First-principles data

## tetragonal Ni4In (I4/m, no. 87)
r2SCAN results
formation energy per atom: 0.00 eV atom⁻¹

## rhombohedral ScHf4N5 (R-3m, no. 166)
r2SCAN+rVV10 results
calculated VBM–CBM gap: 0.00 eV

## orthorhombic K2Pd3S4 (Fddd, no. 70)
HSE06 results
calculated VBM–CBM gap: 2.20 eV

## triclinic Ba2Ru7O18 (P-1, no. 2), interstitial H (H_{i})
r2SCAN results
binding energy of a single interstitial H atom: 0.86 eV
V(host + one H atom) − V(host): 2.6 Å^3
net cell magnetic moment change ΔM for one added H atom: 0.99 μ_B

## monoclinic ScSbS3 (P21/m, no. 11)
HSE06 results
calculated minimum direct band gap: 1.71 eV

## orthorhombic NaTa3O8 (Ibam, no. 72)
G₀W₀@r2SCAN (with r2SCAN's spin-orbit coupling added) results
calculated direct QP gap (G₀W₀+SOC): 4.64 eV
calculated difference between the direct and fundamental band gaps (G0W0+SOC): 0.13 eV

## BaSbBr (P21/m), neutral Br vacancy, Br-rich
r2SCAN+rVV10 results
ΔE_f: 4.42 eV

## L12 AgAu3 (Pm-3m, no. 221)
r2SCAN results
calculated VBM–CBM gap: 0.00 eV

## BaAg2SnS4 (I222)
r2SCAN+rVV10 results
lowest formation energy of an A_B + B_A antisite defect pair: 1.25 eV

## Bi4Se3S3 (Pmc21)
r2SCAN+rVV10 results
density ρ: 7.30 g/cm³
E_compound − E_competing phases: 11 meV per atom
cohesive energy (E_coh): 3.19 eV atom⁻¹

## tetragonal EuGdCuO4 (I4mm, no. 107), (1 0 2) surface
r2SCAN+U+rVV10 results
remark: may be polar
specific surface energy: 1.47 J m⁻²

## HgGa2S2 (R-3m)
rev-vdW-DF2 results
magnetization M: 0.00 μB/atom